DFT results

Within r²SCAN molecular dynamics, one impact of a neutral 50 eV Ar atom on a-SiO2 with F (reconstructed) (vertical incidence, aimed 0.1 Å from the highest Si, line passing 0.89 Å from an F at z = +0.8 Å and 0.10 Å from an Si at z = −0.4 Å (z up from the top), slab 0 K, depth below the host's top atom, negative above) (remark: one trajectory, not a mean; a learned potential made the glass) is found to have a potential energy gain after 25.6 fs of 16.52 eV, a potential energy gain after 38.6 fs of 15.71 eV, a potential energy gain after 51.2 fs of 18.66 eV, a potential energy gain after 62.7 fs of 19.92 eV, a potential energy gain after 74.7 fs of 21.03 eV and a potential energy gain after 115.9 fs of 26.67 eV.
The recoil ejection of HfF from the surface of fluorinated monoclinic HfO2(-111), with 18.3 F per nm² (kick along the outward normal to the group HfF as a whole with ligands that it shared with its neighbours, which has 4 Hf-O, 3 Hf-F and 1 F-Hf bonds to the surface and whose Hf lies 2.72 Å below the highest atom, 1.31 nm² cell at 0 K, one trajectory after a recoil of 22.25 eV) was studied in r²SCAN molecular dynamics (remark: may be off, as the trajectory didn't conserve energy well), where its potential energy gain after 12.83 fs equals 2.30 eV, its potential energy gain after 23.25 fs equals 3.82 eV, its potential energy gain after 36.81 fs equals 5.28 eV, its potential energy gain after 50.22 fs equals 6.04 eV, its potential energy gain after 64.62 fs equals 6.09 eV and its potential energy gain after 79.71 fs equals 6.77 eV.